Formula; Symmetry; System; Method; Remark; Result
4H-CSi; -; (S_C–Nᵢ) defect complex, on the hexagonal site of C, net spin 0 μB at charge +1 and 1 μB at charge 0, in a metastable form at charge 0; DD-r2SCAN; "one charge is never the lowest (negative U); such values missed their lab check"; "relaxation energy (charge +1, from the geometry of charge 0) 0.73 eV; Huang Rhys factor (charge +1, from the geometry of charge 0) 12; effective phonon energy (charge +1, along the +1/0 configuration coordinate) 56 meV; effective phonon energy (charge 0, along the +1/0 configuration coordinate) 48 meV; emission width at 0 K (hole capture at charge 0) 0.52 eV"
InGaZnO4; P2/m; F on O's site next to Li on Zn's site, with its cations ordered, on the O site with 3 In + 1 Zn neighbours at a mean 2.12 Å, net spin 1 μB at charge +1 and 0 μB at charge 0, in a metastable form at charge +1; HISS; "from an extrapolated curve; such values missed their lab check"; "relaxation energy (charge +1, from the geometry of charge 0) 1.19 eV; Huang Rhys factor (charge +1, from the geometry of charge 0) 34"